{"compound": "EuSnNSb", "space_group": "P3m1", "method": "DFT (r2SCAN)", "remark": "doubtful", "density of states within about 0.2 eV of the Fermi level [states/eV per atom]": 0.467, "spin polarisation near the Fermi level [%]": 19.52}
{"compound": "B20 manganese monosilicide", "system": "+0.8% uniaxial strain along [111]", "method": "DFT (LDA)", "density of states within about 0.2 eV of the Fermi level [states/eV per atom]": 0.664, "spin polarisation near the Fermi level [%]": -41.67, "largest spin moment on one atom [μB]": 1.078, "experimental value": "unstrained MnSi (B20, P213): ordered moment 0.4 μB (for Mn, approximate, helical ordered state)"}
{"compound": "HfTiN", "space_group": "Pmn21, No. 31", "system": "+1.6% uniaxial strain along [010], other dimensions held", "method": "DFT (PBE)", "density of states within about 0.2 eV of the Fermi level [states/eV per atom]": 0.481}
{"compound": "Pd3Fe", "space_group": "C2/m, No. 12", "method": "WC", "density of states within about 0.2 eV of the Fermi level [states/eV per atom]": 0.927, "mean Fermi velocity [10⁵ m/s]": 3.386, "spin polarisation near the Fermi level [%]": -59.18, "largest spin moment on one atom [μB]": 3.131, "experimental value": "Pd3Fe (Pm-3m): ordered moment 3 μB (for Fe, atomically ordered, neutron diffraction)"}
{"compound": "NiCuAl2", "space_group": "Imm2, No. 44", "system": "+1% uniaxial strain along [001]", "method": "MS2", "density of states within about 0.2 eV of the Fermi level [states/eV per atom]": 0.383, "mean Fermi velocity [10⁵ m/s]": 6.599}
{"compound": "Si2Sb2O", "space_group": "I4/mmm, No. 139", "method": "PBE+D3", "density of states within about 0.2 eV of the Fermi level [states/eV per atom]": 0.363}
{"compound": "NaGaSeTe", "space_group": "P4mm", "method": "DFT (PBEsol)", "density of states within about 0.2 eV of the Fermi level [states/eV per atom]": 0.389, "mean Fermi velocity [10⁵ m/s]": 7.236}
{"compound": "BAlAs2", "space_group": "P-3m1, No. 164", "method": "PBEsol+D3(BJ)", "density of states within about 0.2 eV of the Fermi level [states/eV per atom]": 0.363, "mean Fermi velocity [10⁵ m/s]": 9.039}
{"compound": "Cu3Au-type Pt3In", "method": "DFT (PBEsol)", "density of states within about 0.2 eV of the Fermi level [states/eV per atom]": 0.742, "mean Fermi velocity [10⁵ m/s]": 3.960, "Drude plasma energy (mean over directions) [eV]": 4.954, "resistivity times mean free path, ρλ (mean over directions) [10⁻¹⁶ Ω m²]": 9.366}
{"compound": "C15 ZrMo2", "space_group": "Fd-3m", "system": "-0.8% biaxial strain in the (001) plane", "method": "vdW-DF-cx", "density of states within about 0.2 eV of the Fermi level [states/eV per atom]": 0.546, "energy relative to the unstrained cell [meV/atom]": 1.850, "mean in-plane stress, positive in tension [GPa]": -2.006}
{"compound": "ZrMoN2", "space_group": "P-6m2, No. 187", "system": "-0.5% uniaxial strain along [1-100]", "method": "DFT (PBE)", "density of states within about 0.2 eV of the Fermi level [states/eV per atom]": 0.492, "mean Fermi velocity [10⁵ m/s]": 2.556, "energy relative to the unstrained cell [meV/atom]": 0.238, "uniaxial stress, positive in tension [GPa]": -1.642}
{"compound": "NiAgCu2", "space_group": "P21/m", "system": "-2% biaxial strain in the (010) plane", "method": "DFT (r2SCAN)", "density of states within about 0.2 eV of the Fermi level [states/eV per atom]": 0.444}
{"compound": "AuSbS2", "space_group": "P4mm, No. 99", "method": "DFT (LDA)", "density of states within about 0.2 eV of the Fermi level [states/eV per atom]": 0.231, "mean Fermi velocity [10⁵ m/s]": 10.46}
{"compound": "VPtTe4", "space_group": "P2/m, No. 10", "system": "-2.4% biaxial strain in the (001) plane", "method": "DFT (PBE)", "density of states within about 0.2 eV of the Fermi level [states/eV per atom]": 0.487, "spin polarisation near the Fermi level [%]": 37.28, "largest spin moment on one atom [μB]": 2.047}
{"compound": "RuSi2", "space_group": "Fm-3m, No. 225", "method": "SCAN", "density of states within about 0.2 eV of the Fermi level [states/eV per atom]": 0.702, "mean Fermi velocity [10⁵ m/s]": 5.892}
{"compound": "MnFe2Co", "space_group": "Pmmm", "system": "-2.25% uniaxial strain along [100]", "method": "WC", "density of states within about 0.2 eV of the Fermi level [states/eV per atom]": 0.935, "mean Fermi velocity [10⁵ m/s]": 2.619, "spin polarisation near the Fermi level [%]": 54.80, "largest spin moment on one atom [μB]": 2.514}
{"compound": "NaScFe2O4", "space_group": "P4/mmm, No. 123", "method": "DFT (r2SCAN)", "density of states within about 0.2 eV of the Fermi level [states/eV per atom]": 0.276, "spin polarisation near the Fermi level [%]": -61.65, "largest spin moment on one atom [μB]": 3.283}
{"compound": "Ga2NP", "space_group": "P-6m2, No. 187", "method": "DFT (r2SCAN)", "remark": "doubtful", "density of states within about 0.2 eV of the Fermi level [states/eV per atom]": 0.035}
{"compound": "GeSi7", "space_group": "R3, No. 146", "method": "GFN1-xTB (tight binding)", "density of states within about 0.2 eV of the Fermi level [states/eV per atom]": 0.117}
{"compound": "CrMnSe2", "space_group": "P-3m1", "system": "at 10 GPa", "method": "DFT (r2SCAN)", "remark": "not the ground state", "density of states within about 0.2 eV of the Fermi level [states/eV per atom]": 0.441, "spin polarisation near the Fermi level [%]": 18.47, "largest spin moment on one atom [μB]": 3.873}
{"compound": "Sn2HF", "space_group": "P-4m2", "system": "at 6 GPa", "method": "DFT (PBE)", "density of states within about 0.2 eV of the Fermi level [states/eV per atom]": 0.325, "mean Fermi velocity [10⁵ m/s]": 7.496}
{"compound": "HfNiZn5", "space_group": "P4/mmm, No. 123", "method": "BLYP", "density of states within about 0.2 eV of the Fermi level [states/eV per atom]": 0.435}
{"compound": "Cu3Al", "space_group": "Pmmm, No. 47", "method": "LAK", "density of states within about 0.2 eV of the Fermi level [states/eV per atom]": 0.271, "mean Fermi velocity [10⁵ m/s]": 10.54}
{"compound": "HfMoCN", "space_group": "P3m1, No. 156", "system": "-1.5% biaxial strain in the (0001) plane", "method": "TPSS", "density of states within about 0.2 eV of the Fermi level [states/eV per atom]": 0.321, "mean Fermi velocity [10⁵ m/s]": 3.987}
{"compound": "hexagonal close-packed lutetium", "method": "DFT (LDA)", "density of states within about 0.2 eV of the Fermi level [states/eV per atom]": 1.583, "mean Fermi velocity [10⁵ m/s]": 3.100}
{"compound": "Pd3IrPt2Ge3", "space_group": "Pm", "system": "+1.5% biaxial strain in the (010) plane", "method": "DFT (PBEsol)", "density of states within about 0.2 eV of the Fermi level [states/eV per atom]": 0.379, "mean in-plane stress, positive in tension [GPa]": 1.816}
{"compound": "InAuO", "space_group": "Cmme, No. 67", "system": "at 1.5 GPa", "method": "PBE+D3(BJ)", "remark": "doubtful", "density of states within about 0.2 eV of the Fermi level [states/eV per atom]": 0.070}
{"compound": "Sc2YGaAs4", "space_group": "Pmmm", "system": "at 5 GPa", "method": "DFT (r2SCAN)", "density of states within about 0.2 eV of the Fermi level [states/eV per atom]": 0.138}
{"compound": "bcc niobium", "method": "DFT (LDA)", "density of states within about 0.2 eV of the Fermi level [states/eV per atom]": 1.555, "mean Fermi velocity [10⁵ m/s]": 5.506}
{"compound": "hexagonal close-packed ruthenium", "system": "at 2.5 GPa", "method": "AM05", "density of states within about 0.2 eV of the Fermi level [states/eV per atom]": 0.780, "mean Fermi velocity [10⁵ m/s]": 6.657}
{"compound": "niobium diselenide", "system": "two-dimensional crystal", "method": "DFT (PBE)", "density of states within about 0.2 eV of the Fermi level [states/eV per atom]": 0.877}
{"compound": "AuSn2Sb2", "space_group": "P-3m1, No. 164", "system": "at 2 GPa", "method": "DFT (r2SCAN)", "density of states within about 0.2 eV of the Fermi level [states/eV per atom]": 0.468}